Compound & Symmetry & System & Theory & Remark & Result & experimental value \\
\hline
In₂RuZr₆ & P6̄2m, no. 189 & - & DFT-PBEsol & - & density of states within about 0.2 eV of the Fermi level 1.130 states/eV per atom; shear modulus (Hill average) 43.56 GPa; Young's modulus (Hill average) 115.5 GPa; elastic constant C11 170.7 GPa; elastic constant C12 92.88 GPa; elastic constant C13 77.05 GPa & - \\
FeRuSr₂O₆ & C2/m, no. 12 & -0.5% uniaxial deformation along [100] & DFT-PBEsol & - & net magnetic moment 0.56 μB per atom & - \\
FeLaO₃ & Imma, no. 74 & - & HSE12 & - & calculated smallest direct gap 4.503 eV; largest spin moment on one atom 4.148 μB & FeLaO3 (Pnma): ordered moment 4.6 μB (for Fe) \\
HgPbCs₂Cl₆ & Fm3̄m, no. 225 & - & DFT (r2SCAN) & - & formation energy -1.58 eV per atom & - \\
TaSi & Cmmm & - & optB88-vdW & - & volume 16.0 Å³ per atom & - \\
Lu2NbVO8 & C2 & - & HSE06+BSE & doubtful & binding energy of the lowest direct exciton 0.769 eV & - \\
AuNaC₂ & P4/mmm, no. 123 & +2% (001) biaxial strain, out-of-plane dimension fixed & DFT (r2SCAN) & - & energy relative to the unstrained cell 2.436 meV/atom; mean in-plane stress, positive in tension 1.028 GPa & - \\
Ta3Nb5 & R32 & - & DFT-PBEsol & - & density of states within about 0.2 eV of the Fermi level 1.399 states/eV per atom & - \\
Hf₂La₂O₇ & C2/m, no. 12 & - & DD-PBE0 & - & calculated band gap 6.53 eV & Hf2La2O7 (amorphous): optical gap 5.45 eV (film, indirect, annealed at 900 C, transmittance Tauc plot) \\
CuAg₃S₂ & I4₁/a, no. 88 & +1.6% (001) biaxial strain & DFT (r2SCAN) & - & mean electron effective mass 0.44 electron masses & - \\
AlCu₄Co₂ & C2/m, no. 12 & - & EAM (force field) & doubtful: it relaxed to a cell whose proportions differ from the given one's by over 8% & shear modulus (Hill average) 32.60 GPa; Young's modulus (Hill average) 87.73 GPa; Poisson's ratio (Hill average) 0.345; longitudinal speed of sound in a polycrystal 4.231 km/s; transverse speed of sound in a polycrystal 2.056 km/s; elastic Debye temperature 298.2 K & - \\
Cu₂CeAg & P6₃/mmc, no. 194 & - & DFT-PBEsol & - & volume 18.0 Å³ per atom & - \\